coherently strained Rh on Pd(110) by r2SCAN+rVV10 (remark: this method missed its lab check on wetting; the slab's magnetism may be an artefact) => differential formation energy per atom of monolayer 2 (reference: unstrained bulk metal) 0.08 eV, differential formation energy per atom of monolayer 3 (reference: unstrained bulk metal) 0.14 eV, first-monolayer subsurface energy relative to the surface overlayer, per atom (negative if burial is favoured) -0.27 eV
Sb_ad on free-standing ML 2H-WSe2 by r2SCAN+rVV10 (remark: not checked against measurements) => binding energy of the free neutral atom to the sheet (positive if bound) 0.25 eV
Al-terminated R-3c Al5Mo(10-11) with a flat, clean surface, cut with its top layer 0.32 Å above the next (Al) layer, termination variant 1, primitive surface cell by PBEsol + Boltzmann transport (remark: the same calculation in r2SCAN missed its lab check on pure metals) => 1 - p (0 for a specular surface) 0.907, (ρ_film − ρ_0)·t/2 for a thick film with two identical surfaces, averaged over current directions 36.98 μΩ cm nm, Δρ·d per surface, thick-film limit, I ∥ [1-210] 34.07 μΩ cm nm, Δρ·d per surface, thick-film limit, I ∥ [10-1-2] 39.81 μΩ cm nm, 1 - p, unrelaxed (0 for a specular surface) 0.806, Δρ·d per surface, thick-film limit, p = 0 40.79 μΩ cm nm
Si(001)-(2×1):H, reaction H* + H* → H2(g) (recombinative desorption) at facing atoms of two dimer rows (Si-H and Ge-H), 2.36 nm² slab cell by r2SCAN+rVV10 => ΔZPE‡ -0.14 eV, ZPE contribution to the reaction energy, taken to the separated products -0.15 eV
Si, (Zn_{Si} + F_{i}) complex, charge state -1 by r2SCAN meta-GGA (remark: such values missed their lab check; one k-point can split like atoms by about 0.3 eV; the frozen core may make Si's shifts 10 to 20% too large) => initial-state Si 2p core-level shift ΔE_B with respect to the perfect crystal for the atom at 2.4 Å from the defect centre -1.05 eV, Si 2p binding energy shift from the defect-free crystal in the initial-state approximation, for one atom 2.6 Å from the defect centre (lower value of 2 site types at this distance) -1.03 eV, initial-state ΔE_B(Si 2p) w.r.t. perfect crystal (one atom at r = 2.6 Å from defect center, higher-valued of 2 site types at this r) 0.49 eV, initial-state Si 2p core-level shift ΔE_B with respect to the perfect crystal for the atom at 2.7 Å from the defect centre -1.03 eV, mean initial-state Si 2p binding energy shift of 2 atoms at 3.7 Å from the defect centre, relative to the pristine crystal -0.33 eV, initial-state Si 2p core-level binding energy shift relative to the pristine crystal, averaged over 2 atoms at 3.8 Å from the defect center (lower value of 2 inequivalent site types at that distance) -0.29 eV
Nb vacancy on Al/Nb-terminated D022 Al3Nb(112), without surface reconstruction by DFT (PBEsol) (remark: the same calculation in r2SCAN missed its lab check on pure metals' adatoms; a lower path may exist; uses lower magnetic states in which it wasn't relaxed) => E_m∥, migration barrier in the [11-1] direction 5.44 eV, E_f + E_m, diffusion ∥ [11-1], stoichiometric, 300 °C 5.76 eV
OH⁻-mediated Si–Si scission of SiH2(OH)-Si(SiH3)2GeH3 (a cluster representing SiGe) in aqueous medium, associative pathway, 3 additional explicit waters, etchant concentration 1 mol/L by r2SCAN-D4/SMD//B3LYP-D4 (remark: this method missed its lab check; the change with temperature is unreliable) => log10 of the pseudo-first-order Eyring rate constant per bond in s⁻¹ at 80 °C and 1 mol/L etchant 4.3
an isolated pair of neutral As and Mo atoms, lowest electronic state found, relative to the separate atoms by scalar-relativistic CCSD(T) (remark: not checked against measurements; less sure, as one determinant describes the pair poorly) => potential energy of interaction with the atoms 1.2 Å apart 68.09 eV